- gaseous ZnMeI⁻, doublet, anion of: iodo(methyl)zinc: ωB97X-D3(BJ) ZPVE 0.945 eV, ω_min (harmonic) 78 cm⁻¹, highest harmonic frequency 3111 cm⁻¹
- ferroelectric Pca2_1 Hf₀.₅Zr₀.₅O₂(001) film sandwiched between W(110) electrodes under short-circuit conditions, 8 cation planes thick, ordered alloy, bcc W strained to fit the film, abrupt single-domain model, polarization counted from cubic fluorite, with 1/6 O added for each outermost cation at its top interface, polarized away from the top interface, planes counted from the interface that the polarization points away from: r²SCAN+rVV10 (remark: not checked against measurements) average cation Bader charge in cation layer 7 2.66 e, average cation Bader charge in cation layer 8 2.28 e